- Ir2CoRuSi8 [P2/m, monoclinic], pressurized to 2.5 GPa: PBE electronic DOS in a window of about ±0.4 eV centered on the Fermi energy 0.427 states/eV per atom
- HfTi4N5 [I4/m]: rev-vdW-DF2 electronic DOS in a window of about ±0.2 eV centered on the Fermi energy 0.451 states/eV per atom
- Li2CS3 [C2/m, monoclinic]: SevenNet-0 (machine-learned potential) (remark: without LO-TO splitting) highest Γ-point phonon frequency 783 cm^-1
- AlGa3O6 [Cm, monoclinic], uniaxial [001] strain of +1.5%: GFN1-xTB (tight binding) ΔE vs. the undeformed cell 0.927 meV/atom, uniaxial tensile stress (negative in compression) 1.703 GPa
- rutile (titanium(IV) oxide), ε_biax = +3% in the (001) plane: GW (G0W0@PBE) theoretical direct band gap 3.307 eV; vs observed: unstrained TiO2 (rutile, P42/mnm): smallest direct gap = 3.2 eV
- MoLiPO5 [Pnma, orthorhombic], ε_biax = +1% in the (100) plane, all other strains zero: LDA magnetic moment per atom 0.20 μB per atom
- GeSn2N4 [P21/m], +5.4% shear strain between [100] and [010]: LDA theoretical energy gap 0.63 eV
- TeSi3O8 [C2, monoclinic]: PBEsol (remark: doubtful) direction-averaged hole mass m_h (harmonic mean) 5.629 m₀